According to HSE06, SnRh₃(101̄0) surface (space group #194) (9.6 Å thin film) (remark: doubtful: it includes the strain energy of another functional's geometry) has a γ_surf of 1.51 J/m^2.
According to BEEF-vdW, Sn₂AgMgSr(100) surface (space group #119) (9.2 Å thin film) (remark: doubtful: it includes the strain energy of another functional's geometry) has a γ_surf of 0.75 J/m^2.
According to MACE-MPA-0 (machine-learned potential), ZnO₂(001) surface (space group #205) (9.8 Å thin film) has a γ_surf of 0.51 J/m^2.
At the rev-vdW-DF2 level, InIr₂Nb₂(100) surface (space group #127) (11.5 Å thin film) (remark: doubtful: it includes the strain energy of another functional's geometry) shows a γ_surf of 2.49 J/m^2.
According to PBEsol, Sn₂BaGe₂(100) surface (space group #139) (9.8 Å thin film) has a γ_surf of 0.43 J/m^2.
According to HSE12, Hg₂MgSSe₂(100) surface (space group #36) (12.7 Å thin film) (remark: doubtful: it includes the strain energy of another functional's geometry) has a γ_surf of 0.15 J/m^2.
According to PET-OMat-S (machine-learned potential), Zn₄Ag₄Au₅(110) surface (space group #87) (7.1 Å thin film) has a γ_surf of 0.87 J/m^2.
According to r2SCAN, ordered Mg₂PdGa₀.₅Al₀.₅(112̄0) surface (space group #187) (4.4 Å thin film) has a γ_surf of 1.12 J/m^2.
At the EAM (force field) level, PdCo₆Fe(112̄0) surface (space group #156) (5.0 Å thin film) shows a γ_surf of 2.06 J/m^2.
At the SevenNet-l3i5 (machine-learned potential) level, Al₂NiTa(110) surface (space group #123) (6.0 Å thin film) shows a γ_surf of 1.77 J/m^2.
At the r2SCAN+SOC level, TiTa₂SiC₄(112̄0) surface (space group #156) (8.2 Å thin film) (remark: doubtful: it includes the strain energy of another functional's geometry) shows a γ_surf of 2.08 J/m^2.
According to r2SCAN, NiFeCaSi₂(100) surface (space group #119) (7.7 Å thin film) has a γ_surf of 1.56 J/m^2.